DFT results

With DFT (r2SCAN), we obtain for the (101) monoclinic Cl24Ge4PdRb6 surface [C2/m, monoclinic] a surface energy γ of 0.08 J/m².
With r²SCAN+rVV10, we obtain for the (100) orthorhombic Be2F5NO surface [P2_12_12_1, orthorhombic] a surface energy γ of 0.25 J/m².
With DFT (r2SCAN), we obtain for the (11-23) surface of Y7ScO12 [R-3] a surface energy γ of 1.44 J/m².
With DFT (PBEsol), we obtain for a (100)-oriented surface of orthorhombic rhodium telluride (Rh2Te) [Pnma, orthorhombic] a surface energy γ of 1.10 J/m².
Calculations on the (01-12) surface of Rb2PbF6 [P-3m1] with DFT (r2SCAN) yield a surface energy γ of 0.20 J/m².
Calculations on the (001) tetragonal Sc-Ti-Ru compound ScTi2Ru3 surface [P4/mmm, tetragonal] with DFT (r2SCAN) yield a surface energy γ of 2.41 J/m².
With r²SCAN+rVV10, we obtain for the (10-11) surface of NF3 [P63] a surface energy γ of 0.08 J/m².
Calculations on a (321)-oriented surface of cubic sodium tin sulfide (Na2Sn2S3) [I2_13, cubic] with r²SCAN+rVV10 yield a surface energy γ of 0.43 J/m².